Simulation summary

With DFT (PBE), we obtain for orthorhombic BST50 (Amm2) (+0.75% uniaxial strain along [001]) a longest distance from Sr to its first shell of neighbours of 3.076 Å and a mean transverse strain of -0.165 %.